DFT results

crystal  symmetry  case  theory  remark  change in rigid work of separation per Cd atom relative to the pure crystal [eV]  critical cleavage stress σc for rigid separation [GPa]  relative shift of the maximum traction from the pure-crystal value [%]
aluminum nitride  P6₃mc, #186  cleavage fracture on a (10-10) plane decorated with Cd_Al substitutional defects, wurtzite structure, 1.62 Cd per nm² or 1 per 4 primitive cells of the plane, neutral cell, cut between atomic planes 1.79 Å apart, with Al and N outermost on both sides  DFT-r2SCAN  not checked against measurements  -1.99  41.2  -7.5